NaBa4B3P6 (space group Im-3m) | r²SCAN | density ρ: 3.24 g/cm^3 | energy relative to competing phases: 96 meV per atom | E_coh: 4.25 eV atom⁻¹
Li2CoO3 (space group Fddd) | r²SCAN+U | density ρ: 4.22 g/cm^3 | energy relative to competing phases: -9 meV per atom
LaB3C3 (space group Pm-3n) | r²SCAN | density ρ: 5.81 g/cm^3 | energy relative to competing phases: 306 meV per atom | E_coh: 6.61 eV atom⁻¹
KTe (space group P63/mmc) | GGA-PBE | density ρ: 3.21 g/cm^3 | energy relative to competing phases: -7 meV per atom | E_coh: 2.49 eV atom⁻¹
lutetium monotelluride (space group P63/mmc) | r²SCAN | density ρ: 9.11 g/cm^3 | E_coh: 4.59 eV atom⁻¹ | electronic DOS g(EF): 0.61 per eV per atom
Hf2GeAs3 (space group P-4m2) | r²SCAN | density ρ: 9.74 g/cm^3 | energy relative to competing phases: 20 meV per atom | E_coh: 4.99 eV atom⁻¹ | electronic DOS g(EF): 0.31 per eV per atom
Li4MgPdHg2 (space group I4/mmm) | r²SCAN | density ρ: 7.11 g/cm^3 | E_coh: 1.94 eV atom⁻¹ | electronic DOS g(EF): 0.336 per eV per atom
Cs3LaF6 (space group R-3) | r²SCAN | density ρ: 4.18 g/cm^3 | energy relative to competing phases: 31 meV per atom | E_coh: 4.63 eV atom⁻¹